Calculated properties

| crystal | space group | system | theory | remark | result | measured |
|---|---|---|---|---|---|---|
| monoclinic LiMgSc8Cd2Zn4 | P2/m | - | GGA-PBEsol | - | mean density of states in a window of roughly ±0.4 eV centred on EF 0.976 states/eV per atom | - |
| Co4Ni4N | I4/mmm | +3.6% uniaxial strain along [001] | MS1 | - | mean density of states in a window of roughly ±0.2 eV centred on EF 0.609 states/eV per atom; spin polarisation near the Fermi level -51.89 %; max. atomic spin moment ms 1.706 μ_B | - |
| MoCo3Pt2Ni2 | P-4m2 | at 4 GPa | HISS | - | magnetic moment 0.8 μB per atom | - |
| K4WO5 | I4 | -1% biaxial strain in the (110) plane | HSE | - | atomic volume 18 Å³/atom | - |
| FeSi-type chromium monogermanide | - | - | WC | - | mean density of states in a window of roughly ±0.2 eV centred on EF 0.962 states/eV per atom; spin polarisation near the Fermi level 29.82 %; max. atomic spin moment ms 0.725 μ_B | - |
| rhombohedral KPrS2 | R-3m | +0.8% biaxial strain in the (0001) plane | vdW-DF2 | doubtful: the cells may be in different spin or electronic states, so their differences needn't come from the stated change | mean density of states in a window of roughly ±0.2 eV centred on EF 1.649 states/eV per atom; average Fermi velocity 0.472 10⁵ m/s | - |
| orthorhombic Hf2Nb3MoN6 | Amm2 | - | r²SCAN | - | unit-cell parameter a 5.576 Å; b lattice parameter 3.003 Å; c 15.55 Å; ρ_calc 10.40 g/cm3; mean nearest-neighbor separation 2.193 Å; shortest center-to-vertex distance in the Hf coordination polyhedron 2.224 Å | - |
| tetragonal CsNaCd2P2 | P4mm | on the lattice of CsNaMg2P2 | PBEsol+SOC | - | calculated smallest valence-to-conduction band gap at the same k-point 0.273 eV | - |
| hexagonal MnCoGe | P-62m | - | PET-OMat-S (machine-learned potential) | - | lowest zone-center optical phonon frequency (negative if imaginary) 82.23 1/cm | - |
| rhombohedral Pb3HgZnS5 | R3m | - | SevenNet-0 (machine-learned potential) | - | atomic volume 30 Å³/atom | - |
| Mg2ZrTiPt4Bi4 | I-4 | - | WC | - | calculated energy gap 0.0 eV | - |
| chalcopyrite copper aluminum diselenide | - | -1.5% biaxial strain in the (100) plane | DD-r2SCANH | - | calculated energy gap 2.4 eV | unstrained CuAlSe2 (chalcopyrite, I-42d): band gap = 2.71 eV |